the rocksalt-TiC(001)/fcc-Cu(111) interface (sequence from the lowest layer up, 3:5 near-coincidence of surface cells, strains within 1.3%, 14° rotation between one crystal's close-packed rows and the next's) was studied in r2SCAN (remark: an idealized interface), where its net Bader charge per area of the lower TiC equals -0.3 e/nm² and its net Bader charge per area of the upper Cu equals 0.3 e/nm².